Calculated properties

HSE run on Cs2Au2TeSe (Amm2), 1 + 1 superlattice finished: conduction-band effective mass = 0.42 m_0
r²SCAN run on Sc2Te3 (I4_1md) finished: conduction-band effective mass = 3.01 m_0
GGA-PBEsol run on La2SeSF2 (P21/m), 2 + 2 superlattice finished: conduction-band effective mass = 0.44 m_0
DFT-LDA run on Sr2H2O2ClBr (P3m1) finished: conduction-band effective mass = 0.36 m_0
HSE06+D3 run on SnSeS (P3m1), 2 + 2 superlattice finished: conduction-band effective mass = 0.36 m_0
DFT-LDA run on RbHSO3 (P-1) finished: conduction-band effective mass = 1.34 m_0
r²SCAN run on Ca4SrBaSeTe5 (C2/m), 2 + 2 superlattice (remark: doubtful) finished: conduction-band effective mass = 0.38 m_0
SCAN+rVV10 run on MgSr3Se4 (P4/mmm) (remark: doubtful: the result may have an error that comes from the set-up or the analysis) finished: conduction-band effective mass = 0.30 m_0
r²SCAN run on CuRbC2 (P4_2/mmc) finished: conduction-band effective mass = 0.43 m_0
GGA-PBEsol run on Al2Si2SbP (Pc), 2 + 2 superlattice finished: conduction-band effective mass = 0.35 m_0
GGA-PBEsol run on ZrRb2I3Br3 (R3m), 1 + 1 superlattice (remark: doubtful) finished: conduction-band effective mass = 1.16 m_0
r²SCAN run on NbScO4 (P2_12_12) finished: conduction-band effective mass = 2.01 m_0